Simulation summary

1. Y₄Co₄InGa (C2/m, #12): DFT-HSE06 (remark: doubtful: it relaxed to a cell whose proportions differ from the given one's by over 8%) magnetization M 0.57 μ_B/atom
2. D022 VPt₃: PBEsol+DMFT largest long-lived d-shell local moment in the paramagnetic state 0.658 Bohr magnetons, max. instantaneous d moment 1.976 Bohr magnetons, quasiparticle mass renormalization 1.399